Compound  Space group  Case  Functional  Result
monoclinic NbW2  C2/m  -  GGA-PBEsol  wavenumber of the lowest-lying optical phonon at the Brillouin zone centre (negative if imaginary) 151.3 cm^-1
Mg4SSe2Te  C2/m  -  GGA-PBEsol  wavenumber of the lowest-lying optical phonon at the Brillouin zone centre (negative if imaginary) 82.16 cm^-1
Fr2CsK3Cl6  C2/m  -  r²SCAN  wavenumber of the lowest-lying optical phonon at the Brillouin zone centre (negative if imaginary) 36.92 cm^-1; one-third of the trace of the high-frequency dielectric tensor 2.357; long-wavelength index of refraction (isotropic average) 1.535
Ga4NAs2Sb  I-42m  at 0.5 GPa  GGA-PBEsol  wavenumber of the lowest-lying optical phonon at the Brillouin zone centre (negative if imaginary) 74.23 cm^-1
tetragonal Sc2Te  I4/mmm  +3% (001) biaxial strain, out-of-plane dimension fixed  r²SCAN  wavenumber of the lowest-lying optical phonon at the Brillouin zone centre (negative if imaginary) 82.99 cm^-1
tetragonal TaAlN  P4/nmm  -  r²SCAN  wavenumber of the lowest-lying optical phonon at the Brillouin zone centre (negative if imaginary) 92.48 cm^-1
trigonal ZrSn2S5Se  P3m1  (0001) plane strained biaxially by +1.6%  PET-OMat-S+D3(BJ) (machine-learned potential)  wavenumber of the lowest-lying optical phonon at the Brillouin zone centre (negative if imaginary) 23.46 cm^-1
tetragonal HfVSn  I4/mmm  -  r²SCAN  wavenumber of the lowest-lying optical phonon at the Brillouin zone centre (negative if imaginary) 75.82 cm^-1